Crystal; System; Theory; Remark; Result
t-ZrO2 (100) slab in vacuum (P42/nmc, 8 cation layers); indices based on a 3.6 × 3.6 × 5.2 Å unit cell, F substituted for 1 O per 37 Å² on each face, 2 F per O removed; one-shot HSE06 on r2SCAN+rVV10 orbitals and geometries; "not checked against measurements; it may have no barrier to the lower form; only metastable"; "γ_surf (mean of both faces, relative to the crystal and free HF and H2O at 0 K) 0.24 J m-2; relative energy (references: monoclinic P21/c bulk, free HF and free H2O, 0 K) 166.7 meV per cation"
freestanding HfO2 membrane with (011) faces and 8 cation layers, derived from the monoclinic P21/c polymorph; 2×1 lateral cell, bare surfaces; one-shot HSE06 on r2SCAN+rVV10 orbitals and geometries; not checked against measurements; "γ_surf (mean of both faces) 1.61 J m-2; energy above the bulk monoclinic (P21/c) polymorph 469.3 meV per cation"
a free-standing (101) film of 4 cation layers cut from polar orthorhombic (Pca21) Hf0.5Zr0.5O2; polar axis c, Hf and Zr in alternate planes, with 3 H2O taken up on each face and 1 × (H⁺ taken off on the positive face and H⁺ added on the negative face) per 37 Å² cell; r2SCAN on r2SCAN+rVV10 geometries; not checked against measurements; "γ_surf (mean of both faces, relative to the crystal and free H2O at 0 K) -0.15 J m-2; formation energy relative to monoclinic P21/c bulk and gas-phase H2O at 0 K -32.4 meV per cation; E(parent bulk) − E(monoclinic P21/c bulk) 54.6 meV per cation; total adsorption energy E_ads of H2O per cell, referenced to the clean film (negative = exothermic) -9.129 eV"